Computed values

crystal, symmetry, case, theory, lowest q = 0 optical phonon frequency ν_opt (minus sign if imaginary) [cm⁻¹]
monoclinic ordered InP0.4As0.4Sb0.2, Cm, uniaxial [100] strain of +0.8%, DFT-r2SCAN, 42.44
tetragonal IrNb4, I4/m, -, PET-OMat-S (machine-learned potential), 103.5
orthorhombic RuZr5, Cmmm, in the Nb5Ru lattice, PET-OMat-S (machine-learned potential), 94.50
tetragonal Zn6CdPbSe8, P-42m, -, DFT-PBEsol, 25.27
orthorhombic ScGdO3, -, "uniaxial strain ∥ [100]: +3%, transverse dimensions constant", DFT-r2SCAN, 79.49
SrAu2Al3, P6/mmm, -, DFT-r2SCAN, 83.10
trigonal MoZrSe3Te, P3m1, -, r2SCAN+rVV10, 19.53
wurtzite MgTe, -, +1.5% equibiaxial strain in (0001), DFT-HSE06, 42.71